When OScZn (P-3, #147) is calculated with r2SCAN, the density is 5.02 g/cm³, the energy above competing phases is 73 meV/atom, the cohesive energy is 5.01 eV/atom and the states at Fermi level is 0.25 per eV per atom. When Sc3Zr5Si3P5S32Cl2 (P1) is calculated with r2SCAN+rVV10, the formation energy is -1.1 eV/atom. We ran r2SCAN on the (11-20) face of Fe9GaLu2 (P-6m2, #187) and found that its surface energy is 1.9 J/m2. When Fe3Ni2Si3 (P63/mcm) is calculated with PBEsol, the shear modulus is 90 GPa and the Young's modulus is 236 GPa. When CuF8Ta (P21, #4) is calculated with r2SCAN+rVV10, the largest atomic moment is 1.17 μB, the magnetisation is 0.00 T and the lead of parallel spins over the best other order is -106.9 meV per magnetic atom. When FeMn3Ta2 (P4/mmm, #123) is calculated with r2SCAN, the bulk modulus is 175 GPa. We ran r2SCAN+rVV10 on 2H-GaS (spin polarization neglected) and found that its density is 3.91 g/cm³ and its cohesive energy is 3.83 eV/atom. Experiment gives GaS (P63/mmc) a density of 3.86 g/cm³ (298 K). We ran r2SCAN+rVV10 on O4Zn2Zr (Pc, #7) and found that its formation energy is -2.6 eV/atom.